Simulation summary

Formula; System; Functional; Remark; 0 K thermochemical limit for the reaction [eV]
the gas-phase dissociative electron attachment e⁻ + NiCp(allyl) → Ni(allyl)⁻ + Cp; -; PBE0-D3(BJ)//ωB97X-D3(BJ); not checked against measurements; 3.04
gas-phase dissociative ionization e⁻ + GeMe2Br2 → GeMe2Br⁺ + Br + 2 e⁻; -; CCSD(T)//ωB97X-D3(BJ); not checked against measurements; 10.52
gas-phase ion-pair formation e⁻ + SiCl2(OiPr) → SiCl2⁻ + OiPr⁺ (rearranged) + e⁻; -; r2SCAN-D4//ωB97X-D3(BJ); not checked against measurements; 7.56
gas-phase dissociative electron attachment e⁻ + NiCl2(NCMe) → NiCl2⁻ + MeCN; NCMe: acetonitrile; r2SCAN-D4//ωB97X-D3(BJ); not checked against measurements; -1.70
gas-phase dissociative ionization e⁻ + ScCp3 → ScCp2⁺ + Cp + 2 e⁻; -; ωB97M-V//ωB97X-D3(BJ); not checked against measurements; 8.18
gas-phase dissociative electron attachment e⁻ + NMe3 → CH2NMe2 + H⁻; parent molecule: trimethylamine; CCSD(T)//ωB97X-D3(BJ); not checked against measurements; 3.20
gas-phase ion-pair formation e⁻ + nPrSH → CH2CH2SH⁺ (rearranged) + CH3⁻ + e⁻; parent molecule: 1-propanethiol; CCSD(T)//ωB97X-D3(BJ); not checked against measurements; 10.40
gas-phase dissociative ionization e⁻ + InMe(vinyl) → In(vinyl)⁺ + CH3 + 2 e⁻; -; B2GP-PLYP-D3(BJ)//ωB97X-D3(BJ); not checked against measurements; 8.44
gas-phase DEA reaction SbOF + e⁻ → SbF + O⁻; -; CCSD(T)//ωB97X-D3(BJ); not checked against measurements; 3.39
gas-phase DEA reaction HfHF3 + e⁻ → HfF3 + H⁻; -; B2GP-PLYP-D3(BJ)//ωB97X-D3(BJ); not checked against measurements; 2.81
gas-phase DEA channel Ge(SH)3 + e⁻ → Ge(SH)2 + SH⁻; -; ωB97M-V//ωB97X-D3(BJ); not checked against measurements; -0.98
the gas-phase dissociative electron attachment e⁻ + Hguan → guan + H⁻; parent molecule: N,N'-diisopropyl-N'',N''-dimethylguanidine, guan: the neutral radical of the N,N'-diisopropyl-2-dimethylamidoguanidinato ligand; r2SCAN-D4//ωB97X-D3(BJ); not checked against measurements; 3.21